DFT results

* PtPdSi2 (platinum palladium silicide) [#26], [001] axis strained uniaxially by +1%: r²SCAN cell parameter a 3.520 Å, unit-cell parameter b 6.031 Å, length of lattice vector c 5.657 Å, theoretical density 9.890 g/cm^3, mean NN distance 2.432 Å, min. Pd–1NN distance 2.444 Å
* Mg2SiGeO6 [#146], (0001) in-plane biaxial strain of +1%: LDA cell parameter a 4.870 Å, length of lattice vector c 13.41 Å, theoretical density 4.436 g/cm^3, mean NN distance 1.849 Å, min. Si–1NN distance 1.773 Å, longest Si–neighbour distance in the first coordination sphere 1.843 Å
* PtNiGe2 (platinum nickel germanide) [#26], (001) in-plane biaxial strain of -0.8%: PBE cell parameter a 3.577 Å, unit-cell parameter b 6.019 Å, length of lattice vector c 5.634 Å, theoretical density 10.93 g/cm^3, mean NN distance 2.421 Å, min. Ge–1NN distance 2.403 Å
* LiRbClBr [#160]: PBEsol cell parameter a 4.144 Å, length of lattice vector c 21.60 Å, theoretical density 3.221 g/cm^3, mean NN distance 2.870 Å